Computed values

* zinc-blende GaP [No. 216], nearest-neighbor V_Ga–H_i pair, charge state -2, C_3v symmetry: RPBE at r2SCAN's lattice length of the H–P bond at the defect center in a supercell of 64 lattice sites with single-k-point sampling 1.426 Å